DFT results

r2SCAN meta-GGA run on Ti2N [P42/mnm], anti-rutile-type structure, in tension along [001], other stresses relaxed finished: transverse strain perpendicular to the loading direction and to [100] at 15% tensile strain = -3.0 %, transverse strain perpendicular to the loading direction and to [100] at 17.5% tensile strain = -3.5 %, transverse strain perpendicular to the loading direction and to [100] at 20% tensile strain = -3.9 %, transverse strain perpendicular to the loading direction and to [100] at 22.5% tensile strain = -4.4 %, transverse strain perpendicular to the loading direction and to [100] at 25% tensile strain = -4.8 %, transverse strain perpendicular to the loading direction and to [100] at 27.5% tensile strain = -5.3 %
r2SCAN meta-GGA run on AlP (aluminum phosphide) [F-43m, cubic], [100] tensile deformation with full transverse and shear relaxation (remark: past the first instability in r2SCAN) finished: transverse strain ε_[010] under an applied tensile strain of 32.5% = -5.1 %, transverse strain ε_[010] under an applied tensile strain of 35% = -5.3 %, transverse strain ε_[010] under an applied tensile strain of 37.5% = -6.0 %, transverse strain ε_[010] under an applied tensile strain of 40% = -7.0 %
r2SCAN meta-GGA run on Mo (molybdenum) [Im-3m, cubic], periodically ordered alloy containing 1 Ge_Mo per 16 Mo lattice sites, Mo15Ge (Pm-3m), neutral cell, [100] uniaxial tension with lateral and shear stresses relaxed finished: transverse strain ε_[010] under an applied tensile strain of 1% = -0.3 %, transverse strain ε_[010] under an applied tensile strain of 2.5% = -0.7 %, transverse strain ε_[010] under an applied tensile strain of 5% = -1.4 %, transverse strain ε_[010] under an applied tensile strain of 7.5% = -2.1 %, transverse strain ε_[010] under an applied tensile strain of 10% = -2.8 %, transverse strain ε_[010] under an applied tensile strain of 12.5% = -3.6 %
r2SCAN meta-GGA run on CuPd [Pm-3m], in tension along [111], other stresses relaxed (remark: past the first instability in r2SCAN) finished: transverse strain perpendicular to the loading direction and to [1-10] at 25% tensile strain = -6.0 %
r2SCAN meta-GGA run on PtAl2 [Fm-3m], fluorite-type structure, under a constant hydrostatic tension of 2 GPa, in tension along [111], other stresses relaxed, stress and strain counted from the hydrostatic state (remark: past the first instability in r2SCAN) finished: transverse strain ε_[1-10] under an applied tensile strain of 32.5% = -8.4 %, transverse strain ε_[1-10] under an applied tensile strain of 35% = -8.6 %
r2SCAN meta-GGA run on BeTe (beryllium telluride) [F-43m, cubic], [100] tensile deformation with full transverse and shear relaxation finished: transverse strain ε_[010] under an applied tensile strain of 1% = -0.3 %, transverse strain ε_[010] under an applied tensile strain of 2.5% = -0.7 %, transverse strain ε_[010] under an applied tensile strain of 5% = -1.2 %, transverse strain ε_[010] under an applied tensile strain of 7.5% = -1.7 %, transverse strain ε_[010] under an applied tensile strain of 10% = -2.1 %, transverse strain ε_[010] under an applied tensile strain of 12.5% = -2.5 %
DFT (PBEsol) run on Co [P63/mmc], in tension along [0001], other stresses relaxed (remark: past the first instability in PBEsol) finished: transverse strain perpendicular to the loading direction and to [2-1-10] at 27.5% tensile strain = -3.3 %, transverse strain perpendicular to the loading direction and to [2-1-10] at 30% tensile strain = -3.5 %, transverse strain perpendicular to the loading direction and to [2-1-10] at 32.5% tensile strain = -3.6 %, transverse strain perpendicular to the loading direction and to [2-1-10] at 35% tensile strain = -3.7 %
r2SCAN meta-GGA run on TiN (titanium nitride) [Fm-3m, cubic], periodically ordered alloy containing 1 Cr_Ti per 8 Ti lattice sites, neutral Ti7CrN8 cell of symmetry Fm-3m, in tension along [100], other stresses relaxed (remark: the structure may change to another form before the highest stress; the magnetic moment jumps along the path) finished: transverse strain perpendicular to the loading direction and to [010] at 22.5% tensile strain = -3.0 %, transverse strain perpendicular to the loading direction and to [010] at 25% tensile strain = -3.2 %
r2SCAN+rVV10 run on WS2 [P63/mmc], 2H polytype, in tension along [2-1-10], other stresses relaxed finished: transverse strain perpendicular to the loading direction and to [0001] at 15% tensile strain = -4.6 %
r2SCAN+rVV10 run on Sb2Te3 (antimony telluride) [R-3m, rhombohedral], tetradymite structure, uniaxial tension along [10-10], other stresses relaxed (remark: past the first instability in r2SCAN+rVV10) finished: transverse strain ε_[-12-10] under an applied tensile strain of 20% = -3.8 %, transverse strain ε_[-12-10] under an applied tensile strain of 22.5% = -3.9 %, transverse strain ε_[-12-10] under an applied tensile strain of 23.5% = -4.0 %, transverse strain ε_[-12-10] under an applied tensile strain of 25% = -4.1 %, transverse strain ε_[-12-10] under an applied tensile strain of 27.5% = -4.2 %
r2SCAN meta-GGA run on AlAs (aluminum arsenide) [F-43m, cubic], [210] tensile deformation with full transverse and shear relaxation finished: transverse strain ε_[001] under an applied tensile strain of 15% = -7.0 %, transverse strain ε_[001] under an applied tensile strain of 17.5% = -8.5 %, transverse strain ε_[001] under an applied tensile strain of 20% = -10.0 %, transverse strain ε_[001] under an applied tensile strain of 22.5% = -11.7 %, transverse strain ε_[001] under an applied tensile strain of 25% = -13.6 %, transverse strain ε_[001] under an applied tensile strain of 27.5% = -16.1 %
r2SCAN meta-GGA run on TaC [Fm-3m], in tension along [100], other stresses relaxed (remark: past the first instability in r2SCAN) finished: transverse strain ε_[010] under an applied tensile strain of 5% = -0.7 %
r2SCAN meta-GGA run on Ge [Fd-3m], ordered alloy with Sn on 1 of 16 Ge sites, neutral Ge15Sn cell of symmetry R3m, in tension along [111], other stresses relaxed finished: transverse strain perpendicular to the loading direction and to [1-10] at 1% tensile strain = -0.1 %, transverse strain perpendicular to the loading direction and to [1-10] at 2.5% tensile strain = -0.3 %, transverse strain perpendicular to the loading direction and to [1-10] at 5% tensile strain = -0.6 %, transverse strain perpendicular to the loading direction and to [1-10] at 7.5% tensile strain = -0.8 %, transverse strain perpendicular to the loading direction and to [1-10] at 10% tensile strain = -0.9 %, transverse strain perpendicular to the loading direction and to [1-10] at 12.5% tensile strain = -1.1 %
r2SCAN meta-GGA run on W (tungsten) [Im-3m, cubic], periodically ordered alloy containing 1 Pd_W per 16 W lattice sites, W15Pd (Pm-3m), neutral cell, [100] uniaxial tension with lateral and shear stresses relaxed finished: transverse strain ε_[010] under an applied tensile strain of 15% = -4.9 %, transverse strain ε_[010] under an applied tensile strain of 17.5% = -5.9 %
r2SCAN meta-GGA run on Cu [Fm-3m], ordered alloy with Ni on 1 of 16 Cu sites, neutral Cu15Ni cell of symmetry Im-3m, in tension along [110], other stresses relaxed finished: transverse strain ε_[001] under an applied tensile strain of 1% = -0.8 %, transverse strain ε_[001] under an applied tensile strain of 2.5% = -2.1 %, transverse strain ε_[001] under an applied tensile strain of 5% = -4.3 %, transverse strain ε_[001] under an applied tensile strain of 6.2% = -5.6 %, transverse strain ε_[001] under an applied tensile strain of 7.5% = -6.9 %, transverse strain ε_[001] under an applied tensile strain of 8.8% = -8.3 %
r2SCAN meta-GGA run on In2O3 (indium oxide) [Ia-3, cubic], cubic bixbyite, relaxed uniaxial tension in the [111] direction finished: transverse strain perpendicular to the loading direction and to [2-1-1] at 13.3% tensile strain = -3.4 %, transverse strain perpendicular to the loading direction and to [2-1-1] at 15% tensile strain = -3.7 %, transverse strain perpendicular to the loading direction and to [2-1-1] at 17.5% tensile strain = -3.9 %
r2SCAN meta-GGA run on TiAl (titanium aluminide) [P4/mmm, tetragonal], L1₀, uniaxial tension along [100], other stresses relaxed (remark: run without spin, though a magnetic state lies lower at the highest stress) finished: transverse strain perpendicular to the loading direction and to [010] at 1% tensile strain = -0.3 %, transverse strain perpendicular to the loading direction and to [010] at 2.5% tensile strain = -0.7 %, transverse strain perpendicular to the loading direction and to [010] at 5% tensile strain = -1.3 %, transverse strain perpendicular to the loading direction and to [010] at 7.5% tensile strain = -1.8 %, transverse strain perpendicular to the loading direction and to [010] at 10% tensile strain = -3.4 %, transverse strain perpendicular to the loading direction and to [010] at 12.5% tensile strain = -5.2 %
r2SCAN meta-GGA run on KTaO3 (potassium tantalate) [Pm-3m, cubic], cubic perovskite structure, stretched along [111] with the remaining stresses relaxed to zero (remark: run without spin, though a magnetic state lies lower at the highest stress; past the first instability in r2SCAN) finished: transverse strain perpendicular to the loading direction and to [1-10] at 45% tensile strain = -6.4 %, transverse strain perpendicular to the loading direction and to [1-10] at 47.5% tensile strain = -6.5 %, transverse strain perpendicular to the loading direction and to [1-10] at 50% tensile strain = -6.7 %, transverse strain perpendicular to the loading direction and to [1-10] at 52.5% tensile strain = -6.8 %, transverse strain perpendicular to the loading direction and to [1-10] at 55% tensile strain = -6.9 %, transverse strain perpendicular to the loading direction and to [1-10] at 57.5% tensile strain = -7.2 %
r2SCAN meta-GGA run on Ru [P63/mmc], ordered alloy with Ge on 1 of 16 Ru sites, neutral Ru15Ge cell of symmetry P-6m2, in tension along [0001], other stresses relaxed (remark: run without spin, though a magnetic state lies lower at the highest stress) finished: transverse strain ε_[2-1-10] under an applied tensile strain of 1% = -0.3 %, transverse strain ε_[2-1-10] under an applied tensile strain of 2.5% = -0.6 %, transverse strain ε_[2-1-10] under an applied tensile strain of 5% = -1.1 %, transverse strain ε_[2-1-10] under an applied tensile strain of 7.5% = -1.6 %, transverse strain ε_[2-1-10] under an applied tensile strain of 8.8% = -1.8 %, transverse strain ε_[2-1-10] under an applied tensile strain of 10% = -2.0 %
r2SCAN meta-GGA run on V [Im-3m], in tension along [100], other stresses relaxed (remark: past the first instability in r2SCAN) finished: transverse strain ε_[010] under an applied tensile strain of 7.5% = -2.4 %, transverse strain ε_[010] under an applied tensile strain of 10% = -3.1 %, transverse strain ε_[010] under an applied tensile strain of 12.5% = -3.8 %, transverse strain ε_[010] under an applied tensile strain of 15% = -4.5 %, transverse strain ε_[010] under an applied tensile strain of 17.5% = -5.2 %, transverse strain ε_[010] under an applied tensile strain of 18.8% = -5.6 %
r2SCAN meta-GGA run on MoSi2 (molybdenum disilicide) [P6_222, hexagonal], C40 crystal, stretched in the [0001] direction, cell otherwise free to relax (remark: treated as a metal, though r2SCAN gives it a small gap; past the first instability in r2SCAN) finished: transverse strain ε_[2-1-10] under an applied tensile strain of 15% = -2.7 %, transverse strain ε_[2-1-10] under an applied tensile strain of 17.5% = -2.9 %, transverse strain ε_[2-1-10] under an applied tensile strain of 20% = -3.1 %, transverse strain ε_[2-1-10] under an applied tensile strain of 22.5% = -3.2 %, transverse strain ε_[2-1-10] under an applied tensile strain of 25% = -3.3 %, transverse strain ε_[2-1-10] under an applied tensile strain of 27.5% = -3.5 %
r2SCAN meta-GGA run on InAs [F-43m], under a constant hydrostatic pressure of 8 GPa, in tension along [111], other stresses relaxed, stress and strain counted from the hydrostatic state finished: transverse strain ε_[1-10] under an applied tensile strain of 1% = -0.3 %, transverse strain ε_[1-10] under an applied tensile strain of 2.5% = -0.8 %, transverse strain ε_[1-10] under an applied tensile strain of 5% = -1.5 %, transverse strain ε_[1-10] under an applied tensile strain of 7.5% = -2.2 %, transverse strain ε_[1-10] under an applied tensile strain of 10% = -2.8 %, transverse strain ε_[1-10] under an applied tensile strain of 12.5% = -3.3 %
r2SCAN meta-GGA run on GeTe (germanium telluride) [R3m, rhombohedral], polar rhombohedral structure, in compression along [2-1-10], other stresses relaxed (remark: past the first instability in r2SCAN) finished: transverse strain perpendicular to the loading direction and to [01-10] at 14% compressive strain = 8.0 %, transverse strain perpendicular to the loading direction and to [01-10] at 16% compressive strain = 8.8 %, transverse strain perpendicular to the loading direction and to [01-10] at 18% compressive strain = 9.8 %, transverse strain perpendicular to the loading direction and to [01-10] at 19% compressive strain = 10.7 %, transverse strain perpendicular to the loading direction and to [01-10] at 19.5% compressive strain = 10.8 %, transverse strain perpendicular to the loading direction and to [01-10] at 20% compressive strain = 10.5 %
r2SCAN meta-GGA run on SnO2 (tin dioxide) [P4_2/mnm, tetragonal], rutile type, tensile loading in the [100] direction, transverse and shear stresses relaxed finished: transverse strain perpendicular to the loading direction and to [010] at 1% tensile strain = -0.1 %, transverse strain perpendicular to the loading direction and to [010] at 2.5% tensile strain = -0.3 %, transverse strain perpendicular to the loading direction and to [010] at 5% tensile strain = -0.7 %, transverse strain perpendicular to the loading direction and to [010] at 7.5% tensile strain = -1.1 %, transverse strain perpendicular to the loading direction and to [010] at 10% tensile strain = -1.5 %, transverse strain perpendicular to the loading direction and to [010] at 12.5% tensile strain = -1.8 %